Computed values

1. Y6Lu5PbO18 in Pm, monoclinic: r2SCAN meta-GGA mass density 7.20 g/cm^3, cohesive energy 6.90 eV/atom
2. Pa3YN6 in Ia-3, cubic: r2SCAN meta-GGA mass density 9.06 g/cm^3, energy relative to the most stable decomposition products -10 meV per atom, cohesive energy 7.11 eV/atom
3. TaV2ZnC2 in P63/mmc: r2SCAN meta-GGA G 130 GPa, Young's modulus 315 GPa
4. Mn4GeS8 in F222, orthorhombic: r2SCAN meta-GGA bulk modulus 26 GPa
5. Sn4In2Te in P-3m1, trigonal, (0001) surface plane: r2SCAN meta-GGA electron work function 5.34 eV
6. Be2Zn2CdS5 in C2, monoclinic: r2SCAN meta-GGA net magnetization 0.00 Bohr magnetons per atom
7. Be27PoS26 in R3m, rhombohedral: r2SCAN meta-GGA V/N 14.9 Å3/atom
8. CuAlTe2 in I-42d: r²SCAN+rVV10 formation energy -0.40 eV/atom
9. SnMgK2O4 in P2/c, monoclinic: HSE06 hybrid DFT calculated E_gap 4.56 eV
10. Ta4HfIn4Ba7O24 in R3m, rhombohedral: r2SCAN meta-GGA G 92 GPa, Young's modulus 232 GPa
11. BeSi4O9 in Ccc2: r2SCAN meta-GGA mass density 2.53 g/cm^3, cohesive energy 6.39 eV/atom
12. HfThN2Te in Pmmm, orthorhombic: r2SCAN meta-GGA formation energy -1.81 eV/atom
13. VZr2ScN4 in I4/mmm, tetragonal, compare: mixture: LDA against the same mixture relaxed again ΔE_LDA vs. competing-phase mixture 135 meV per atom
14. PbBaS2 in R-3m, rhombohedral: r²SCAN+rVV10 lightest principal electron mass 0.26 m0, heaviest principal electron mass 0.84 m0, vertical energy gap from the conduction band edge to the next band up 1.33 eV, minimum interband spacing to the next-higher band over near-edge electron states 1.26 eV, splitting between the spin-up and spin-down conduction band minima 0.00 eV, minimum eigenvalue of the hole effective-mass tensor 0.59 m0
15. Li4AlB8 in I4/mmm: r2SCAN meta-GGA net magnetization 0.00 Bohr magnetons per atom
16. fcc calcium: r²SCAN+rVV10 net magnetization 0.00 Bohr magnetons per atom